DFT results

The (10-10) surface of NbW2 (P-3m1) (15.6 Å film) was studied in GGA-PBEsol, where its density of states within about 0.2 eV of the Fermi level equals 0.671 states/eV per atom.
Within PBE0@PBE, a 2D slab of BiSbTe<sub>3</sub> (R3m) (3 layers) (remark: doubtful) is found to have an electron affinity of 4.00 eV.
Ba substituting for Cs in CsOs2O6 (I41/amd) (1 in 4) was studied in GGA-PBEsol, where its density of states within about 0.4 eV of the Fermi level equals 0.561 states/eV per atom.
Within TPSS, neutral interstitial carbon (C<sub>i</sub>) in TaSi<sub>3</sub>C<sub>4</sub> (P3m1) (32-atom cell) is found to have a density of states within about 0.4 eV of the Fermi level of 0.195 states/eV per atom.
Ti<sub>2</sub>AgIn (P4mm) was studied in AM05 (remark: doubtful: it includes the strain energy of another functional's geometry), where its energy of formation equals -0.04 eV/atom.
Within LDA, α′-Ag<sub>3</sub>In (111) (9.6 Å film) is found to have a surface energy of 1.07 J/m2.
Within r²SCAN, Ga<sub>4</sub>AlN<sub>3</sub>P<sub>2</sub> (11-20) (R3m) (5.1 Å film) is found to have an electron affinity of 4.16 eV.
Neutral lithium at an interstitial site (Li<sub>i</sub>) in ordered Hf<sub>0.5</sub>Zr<sub>0.25</sub>Ti<sub>0.25</sub>O<sub>2</sub> (Pm) (24-atom cell) was studied in GGA-PBE, where its largest shift of a host atom equals 0.219 Å.